{"compound": "L12 Ag3In", "method": "GGA-PBE", "near-Fermi-level density of states (DOS, window half-width ≈ 0.2 eV) [states/eV per atom]": 0.289, "average Fermi velocity [10⁵ m/s]": 12.67}
{"compound": "CSi5", "space_group": "I-4m2", "method": "GFN1-xTB (tight binding)", "near-Fermi-level density of states (DOS, window half-width ≈ 0.4 eV) [states/eV per atom]": 0.087}
{"compound": "Ge2SiC", "space_group": "P3m1", "system": "neutral C vacancy, 36-atom cell", "method": "GFN1-xTB (tight binding)", "near-Fermi-level density of states (DOS, window half-width ≈ 0.4 eV) [states/eV per atom]": 0.226}
{"compound": "CdMg5", "space_group": "C2/m", "method": "GGA-PBE", "E_f [eV/atom]": -0.04}
{"compound": "GeSi2O6", "space_group": "C2", "method": "PBE0@PBE", "calculated largest energy gap near the Fermi level [eV]": 7.281, "calculated energy separation between the highest filled and lowest empty states [eV]": 7.281}
{"compound": "Co2FeNi", "space_group": "Pmm2", "method": "GGA-PBEsol", "atomic volume [A^3/atom]": 10.5}
{"compound": "ScAu2In", "system": "(110) film, about 7 Å thick, with Li for the outermost Au", "method": "GGA-PBEsol", "average nearest-neighbor distance [angstrom]": 2.816, "distance between the outermost atomic planes [angstrom]": 5.920, "distance from a substituted site to the nearest host atom in the film [angstrom]": 2.866}
{"compound": "Co (cobalt)", "space_group": "Fd-3m", "system": "(001) slab, 5.9 Å film", "method": "GGA-PBEsol", "near-Fermi-level density of states (DOS, window half-width ≈ 0.2 eV) [states/eV per atom]": 1.225, "near-E_F spin polarization [%]": -78.61, "largest local spin magnetic moment μ_spin [μ_B]": 1.815}